Computed values

When TaMoS4 (P-6m2) (under +1% of biaxial strain in the (0001) plane) is calculated with PBE+D3(BJ), the lattice constant a is 3.260 Å and the lattice constant c is 11.98 Å.
When aluminum on the germanium site (AlGe) (site 2 of 2) in ScGe2SbTe5 (P3m1) (1 in every 8 substituted) is calculated with MACE-MPA-0 (machine-learned potential) (remark: doubtful: it includes the strain energy of another functional's geometry), the substitution energy is -0.16 eV.
We ran HSE06@PBE on the ordered Ga0.75Al0.25As (010) surface (Cm) (4.1 Å thick layer) and found that its calculated band gap is 2.54 eV. Experiment gives Ga0.75Al0.25As (alloy, F-43m) a band gap of 1.81 eV (film, 300 K, direct, reflectivity).
When the CaSrPCl (110) surface (P4/mmm) (12.1 Å thick layer) is calculated with GGA-PBE (remark: doubtful: it includes the strain energy of another functional's geometry), the surface energy is 0.28 J/m2.
We ran PET-MAD-S 1.6 (machine-learned potential) on Pt6GeSi2 (P-6) and found that its volume is 14.9 Å³/atom.
When the chalcopyrite GaAgSe2 (110) surface (8.6 Å thick layer) is calculated with GGA-PBEsol, the surface energy is 0.38 J/m2.
We ran MACE-MPA-0 (machine-learned potential) on TlCsI2Br (P4/mmm) and found that its formation energy is -1.10 eV/atom.
When a neutral vacancy on the tellurium sublattice (VTe) (next to 1 Pd and 2 Pt) in PdPtTe2Se2 (Pm) (calculated in a cell of 24 atoms) is calculated with GGA-PBEsol, the density of states within about 0.4 eV of the Fermi level is 0.425 states/eV per atom.